Simulation summary

The point defect Sn_i⁰ in SnGe2SiSe8 (P-4, No. 81) (48-atom host supercell, chemical potentials taken from the elemental phases) was studied in TM (remark: doubtful: it includes the strain energy of another functional's geometry), where its defect formation enthalpy ΔHf equals 0.40 eV.
The point defect Pt_Se⁰ in La2PtSe (P6_3/mmc, No. 194) (32-atom host supercell, chemical potentials taken from the elemental phases) was studied in DFT-PBEsol, where its defect formation enthalpy ΔHf equals 2.26 eV.
The point defect V_La⁰ in LaPt3Al2 (Cmcm, No. 63) (24-atom host supercell, chemical potentials taken from the elemental phases) was studied in DFT-PBEsol, where its defect formation enthalpy ΔHf equals 4.79 eV.
The point defect C_i⁰ in Ca3MgPd8 (Cm, No. 8) (36-atom host supercell, chemical potentials taken from the elemental phases) was studied in TM (remark: doubtful: it includes the strain energy of another functional's geometry), where its defect formation enthalpy ΔHf equals 1.87 eV.
The point defect Mg_Na⁰ in KNaMg2Bi2 (P4mm, No. 99) (24-atom host supercell, chemical potentials taken from the elemental phases) was studied in DFT-HSE06 (remark: doubtful: it includes the strain energy of another functional's geometry), where its defect formation enthalpy ΔHf equals 1.41 eV.
The point defect V_Pt⁰ in Mo2RhPt (Pmm2, No. 25) (32-atom host supercell, chemical potentials taken from the elemental phases) was studied in PET-OMAD-S (machine-learned potential), where its defect formation enthalpy ΔHf equals 3.48 eV.
The point defect V_In⁰ (site 6 of 6) in ZnIn6GeN8 (Pm, No. 6) (32-atom host supercell, chemical potentials taken from the elemental phases) was studied in DFT-PBEsol, where its defect formation enthalpy ΔHf equals 6.19 eV.
Within SevenNet-0 (machine-learned potential), the point defect Li_i⁰ in Ba2Zr3O8 (C2/m, No. 12) (26-atom host supercell, chemical potentials taken from the elemental phases) is found to have a defect formation enthalpy ΔHf of 0.10 eV.
Within r2SCAN+D3(BJ)-ATM, the point defect v_S⁰ (site 2 of 3) in Ba2VS4 (P2_1/m, No. 11) (28-atom host supercell, chemical potentials taken from the elemental phases) (remark: doubtful: it includes the strain energy of another functional's geometry) is found to have a defect formation enthalpy ΔHf of 3.70 eV.
The point defect V_W⁰ in Ta5W2 (R-3m, No. 166) (W-rich case, periodic cell with 28 atoms) was studied in DFT-HSE06 (remark: doubtful: it includes the strain energy of another functional's geometry), where its defect formation enthalpy ΔHf equals 3.43 eV.
Within N12, the point defect V_La⁰ in La2Ag3Cu2 (C2/m, No. 12) (28-atom host supercell, chemical potentials taken from the elemental phases) (remark: doubtful: it includes the strain energy of another functional's geometry) is found to have a defect formation enthalpy ΔHf of 2.76 eV.
Within MACE-MPA-0 (machine-learned potential), a neutral O vacancy in SrRuAlO6 (P312) (27-atom cell, from the pure elements) is found to have a defect formation enthalpy ΔHf of 0.43 eV.
Within DFT-HSE06, the point defect v_Mo⁰ in VMo4Ge3 (C2/c, No. 15) (32-atom host supercell, chemical potentials taken from the elemental phases) (remark: doubtful: it includes the strain energy of another functional's geometry) is found to have a defect formation enthalpy ΔHf of 1.41 eV.
The point defect Ag_Pd⁰ (site 2 of 5) in MnPd14Ag (P4/mmm, No. 123) (32-atom host supercell, chemical potentials taken from the elemental phases) was studied in DFT-r2SCAN, where its defect formation enthalpy ΔHf equals -0.19 eV.
A neutral Co-on-Ru antisite in Ti3MoRuCo (P4mm) (24-atom cell, from the pure elements) was studied in DFT (LDA) (remark: doubtful: it includes the strain energy of another functional's geometry), where its defect formation enthalpy ΔHf equals 0.76 eV.
The point defect V_F⁰ in TlPdF3 (Pm-3m, No. 221) (40-atom host supercell, chemical potentials taken from the elemental phases) was studied in DFT-HSE06 (remark: doubtful: it includes the strain energy of another functional's geometry), where its defect formation enthalpy ΔHf equals 1.55 eV.
The point defect V_N⁰ (site 1 of 4) in ScInAl2N4 (Pmm2, No. 25) (32-atom host supercell, chemical potentials taken from the elemental phases) was studied in TM (remark: doubtful: it includes the strain energy of another functional's geometry), where its defect formation enthalpy ΔHf equals 3.27 eV.
A neutral H interstitial in ScPbIO6 (P312) (27-atom cell, from the pure elements) was studied in DFT-HSE06 (remark: doubtful: it includes the strain energy of another functional's geometry), where its defect formation enthalpy ΔHf equals -0.10 eV.
The point defect V_In⁰ in a sheet of InCrS3 (20-atom host supercell, chemical potentials taken from the elemental phases) was studied in r2SCAN+rVV10 (remark: doubtful), where its defect formation enthalpy ΔHf equals 4.09 eV.
Within r2SCAN+SOC, a neutral Al vacancy (site 1 of 2) in Hf4Ta2Al3C3 (C2/c) (24-atom cell, from the pure elements) (remark: doubtful: it includes the strain energy of another functional's geometry) is found to have a defect formation enthalpy ΔHf of 3.16 eV.
Within r2SCAN+D4, the point defect B_P⁰ (site 1 of 7) in Ga4Al2BP7 (R3m, No. 160) (56-atom host supercell, chemical potentials taken from the elemental phases) (remark: doubtful) is found to have a defect formation enthalpy ΔHf of 2.73 eV.
Within DFT-PBEsol, the point defect Ga_Co⁰ in Sc3RuCo2Ga3 (P31m, No. 157) (27-atom host supercell, chemical potentials taken from the elemental phases) is found to have a defect formation enthalpy ΔHf of -0.76 eV.
Within DFT-r2SCAN, a neutral vanadium antisite on the tungsten site (site 2 of 2) in V2W3N5 (P-6m2, No. 187) (40-atom host supercell, chemical potentials taken from the elemental phases) is found to have a defect formation enthalpy ΔHf of -2.83 eV.
The point defect V_Mg⁰ in MgAl2Se4 (P-42m, No. 111) (28-atom host supercell, chemical potentials taken from the elemental phases) was studied in DFT-HSE06 (remark: doubtful: it includes the strain energy of another functional's geometry), where its defect formation enthalpy ΔHf equals 4.15 eV.
The point defect V_Al⁰ (site 1 of 3) in Sr2Pt3PdAl4 (P-4m2, No. 115) (30-atom host supercell, chemical potentials taken from the elemental phases) was studied in DFT-PBEsol, where its defect formation enthalpy ΔHf equals 2.19 eV.
Within SevenNet-0 (machine-learned potential), the point defect Se_V⁰ (site 2 of 3) in V5Se8 (C2/m, No. 12) (Se-rich case, periodic cell with 26 atoms) is found to have a defect formation enthalpy ΔHf of 0.79 eV.
The point defect V_In⁰ (site 1 of 2) in In4GaAlN6 (P3, No. 143) (36-atom host supercell, chemical potentials taken from the elemental phases) was studied in DFT-PBEsol, where its defect formation enthalpy ΔHf equals 6.40 eV.
The point defect H_i⁰ in TiGeO4 (Cm, No. 8) (36-atom host supercell, chemical potentials taken from the elemental phases) was studied in DFT-r2SCAN, where its defect formation enthalpy ΔHf equals 0.26 eV.
Within DFT-HSE06, a neutral Cd-on-Mg antisite (site 1 of 3) in Mg6CdZnS8 (P4/mmm) (32-atom cell, from the pure elements) (remark: doubtful: it includes the strain energy of another functional's geometry) is found to have a defect formation enthalpy ΔHf of 2.03 eV.
The point defect V_Bi⁰ in LaBiO3 (R-3, No. 148) (30-atom host supercell, chemical potentials taken from the elemental phases) was studied in PET-OMat-S (machine-learned potential), where its defect formation enthalpy ΔHf equals 4.02 eV.
Within MACE-MPA-0 (machine-learned potential), a neutral S vacancy (site 1 of 4) in Cd4HgS4Se (Cm) (30-atom cell, from the pure elements) is found to have a defect formation enthalpy ΔHf of 2.64 eV.
The point defect V_Ir⁰ in Mo5RuIrAl (Pmm2, No. 25) (32-atom host supercell, chemical potentials taken from the elemental phases) was studied in DFT-r2SCAN, where its defect formation enthalpy ΔHf equals 4.02 eV.